Calculated properties

We ran r²SCAN on SrZn2WN4 (space group I-42m) and found that its hole polaron mass is 1.6 m_e. When trigonal Ba2H3I (space group P-3m1, #164) is calculated with r²SCAN, the hole polaron mass is 0.80 m_e. We ran r²SCAN on YMgScS4 (space group Imma) and found that its hole polaron mass is 1.8 m_e. We ran r²SCAN+rVV10 and r²SCAN on monoclinic InZnAgSe3 (space group Cm, #8) and found that its hole polaron mass is 0.95 m_e. When hexagonal AlCa6N5 (space group P6_3/mcm, #193) is calculated with r²SCAN, the hole polaron mass is 4.4 m_e. When NiZrGe half-Heusler is calculated with r²SCAN, the hole polaron mass is 0.86 m_e. We ran r²SCAN+rVV10 and r²SCAN on BaSr2Sb2 (space group P-3m1) and found that its hole polaron mass is 1.2 m_e. When hexagonal cadmium selenide is calculated with r²SCAN+rVV10 and r²SCAN, the hole polaron mass is 1.2 m_e.